{"formula": "intermetallic VWCr₂", "sg": "Fm3̄m, no. 225", "xc": "SOGGA", "ΔH_f [eV/atom]": -0.06}
{"formula": "TaSi4C4Sn", "sg": "P3m1", "xc": "r2SCAN meta-GGA", "calculated band-gap energy [eV]": 0.00}
{"formula": "ordered Mn₂FeGe₀.₅Si₀.₅", "sg": "P4̄m2, no. 115", "case": "P = 4 GPa", "xc": "HSE06 hybrid DFT", "remark": "doubtful: it relaxed to a cell whose proportions differ from the given one's by over 8%", "mean atomic volume [Å^3/atom]": 13.9}
{"formula": "barium lanthanum ruthenium germanide (BaLaRu₂Ge₂)", "sg": "P4mm, no. 99", "xc": "PET-OMAD-S (machine-learned potential)", "C44 [GPa]": 11.52, "Poisson's ratio ν_H in the Hill approximation": 0.310, "polycrystalline longitudinal sound velocity [km s⁻¹]": 3.797, "v_t (polycrystal) [km s⁻¹]": 1.994, "Debye temperature from elastic constants [K]": 233.1}
{"formula": "mercury selenide (HgSe)", "sg": "Pnma, no. 62", "xc": "rVV10", "remark": "doubtful: the gap is so narrow that the bands may be crossed or inverted", "calculated band-gap energy [eV]": 0.09, "lab value": "HgSe (F-43m): band gap 0.0 eV (zero-gap material)"}
{"formula": "HfV2N", "sg": "P4/nmm", "case": "on the lattice of HfTa2N", "xc": "r2SCAN+SOC", "remark": "doubtful", "calculated band-gap energy [eV]": 0.00}
{"formula": "WTiSi3C5", "sg": "P3m1", "xc": "r2SCAN+D3(BJ)-ATM+SOC", "ΔH_f [eV/atom]": -0.04}
{"formula": "Sn2STe3", "sg": "Cm", "xc": "SCAN+rVV10", "density of states N(E) averaged over approximately E_F ± 0.2 eV [states/eV per atom]": 0.071}
{"formula": "intermetallic Ti₄MoPd", "sg": "P4/mmm, no. 123", "xc": "AM05", "ΔH_f [eV/atom]": -0.25}
{"formula": "sodium magnesium rhodium hydride (NaMgRhH₆)", "sg": "F4̄3m, no. 216", "xc": "WC", "calculated E_g^dir [eV]": 3.383}
{"formula": "Cs2KLa3Te5Se", "sg": "P1", "xc": "PET-MAD-S 1.6 (machine-learned potential)", "G_H [GPa]": 15.98, "Young's modulus (Voigt–Reuss–Hill average) [GPa]": 40.13, "maximum zone-centre vibrational frequency of the computational cell [1/cm]": 136.9, "Cs₂KLa₃Te₆–Cs₂KLa₃Se₆ mixing energy (C2/m endmembers as reference) [meV atom⁻¹]": 2.725, "Poisson's ratio ν_H in the Hill approximation": 0.256, "polycrystalline longitudinal sound velocity [km s⁻¹]": 3.165}
{"formula": "gallium phosphide (GaP₂)", "sg": "Pa3̄, no. 205", "case": "same cell size and shape as SiP₂", "xc": "r2SCAN meta-GGA", "mean nearest-neighbor separation [Å]": 2.182, "mean distance d_avg of the 6 nearest atoms from the Ga site [Å]": 2.419}
{"formula": "intermetallic Sr₂NiCu", "sg": "R3m, no. 160", "xc": "DFT (PBEsol)", "C33 [GPa]": 33.86, "C44 [GPa]": 5.46, "Poisson's ratio ν_H in the Hill approximation": 0.310, "polycrystalline longitudinal sound velocity [km s⁻¹]": 3.127, "v_t (polycrystal) [km s⁻¹]": 1.640, "Debye temperature from elastic constants [K]": 178.2}
{"formula": "yttrium copper sulfide (YCuS₂)", "sg": "P2/m, no. 10", "xc": "PET-OMAD-S (machine-learned potential)", "ΔH_f [eV/atom]": -1.44}
{"formula": "ordered TlI₀.₅Cl₀.₅", "sg": "Amm2, no. 38", "case": "+1% (001) biaxial strain, out-of-plane dimension fixed", "xc": "RS-DDH", "calculated band-gap energy [eV]": 2.62}
{"formula": "BiSb₃Se₄Te₂", "sg": "Cm, no. 8", "xc": "r2SCAN+D3(BJ)", "ΔH_f [eV/atom]": -0.26}
{"formula": "SiCl3", "sg": "R-3", "xc": "HSE06+BSE", "E_b (lowest direct exciton) [eV]": 2.273, "optical gap (lowest bright exciton) [eV]": 4.306, "BSE refractive index at 589 nm": 1.738}
{"formula": "ordered MgSe₀.₂₅Te₀.₇₅", "sg": "I4̄2m, no. 121", "case": "biaxially strained by +0.8% in the (001) plane", "xc": "GW (G0W0@PBE)", "calculated band-gap energy [eV]": 3.47}
{"formula": "RbCuSe", "sg": "P63/mmc", "xc": "HSE12", "mean atomic volume [Å^3/atom]": 26.3}
{"formula": "ordered GeS₀.₂Se₀.₄Te₀.₄", "sg": "R3̄m, no. 166", "xc": "PET-OMat-S (machine-learned potential)", "G_H [GPa]": 28.13, "Young's modulus (Voigt–Reuss–Hill average) [GPa]": 71.20, "C11 [GPa]": 83.03, "C12 [GPa]": 32.70, "C13 [GPa]": 37.39, "C33 [GPa]": 74.91}
{"formula": "potassium copper gallium fluoride (K₂CuGaF₆)", "sg": "C2/m, no. 12", "xc": "TASK", "calculated E_g^dir [eV]": 4.575}
{"formula": "Na2HfCl2Br4", "sg": "C2/m", "xc": "r2SCAN meta-GGA", "remark": "doubtful: two programs disagree under PBEsol", "mean atomic volume [Å^3/atom]": 30.5}
{"formula": "yttrium titanium bromide (YTiBr₆)", "sg": "R3, no. 146", "xc": "rVV10", "density of states N(E) averaged over approximately E_F ± 0.4 eV [states/eV per atom]": 0.466, "electron spin polarization in an energy window around E_F [%]": 94.61, "maximum zone-centre vibrational frequency of the computational cell [1/cm]": 250.6, "largest atomic spin magnetic moment [μ_B]": 0.887}
{"formula": "In₂GaBP₄", "sg": "Pmm2, no. 25", "xc": "DFT (PBEsol)", "mean atomic volume [Å^3/atom]": 20.0}